| formula | case | method | remark | barrier height relative to the starting point of the path [eV] | overall barrier height including desorption, max(Ej − Ei) over all states i and later states j [eV] |
|---|---|---|---|---|---|
| α-cristobalite SiO2(101) with 4.9 single silanols per nm² | reaction O-Si(OEt)3* + OH → O-Si(OEt)2(OCHMe)* + H2O (hydrogen abstraction by a radical; following O-H* + Si(OEt)4 → O-Si(OEt)3* + EtOH; the grafted Si is bonded to one O of the surface), 1.63 nm² cell | r2SCAN+rVV10 | not checked against measurements; no saddle was found | 0.00 | 0.71 |